1. Ag segregant at the Σ3 (111)[11̄0] STGB in bcc Mo, one solute atom per 0.69 nm²: r²SCAN (remark: this method missed its lab check) E_seg at the most favorable segregation site, relative to a substitutional site in bulk Mo (negative if bound) -1.32 eV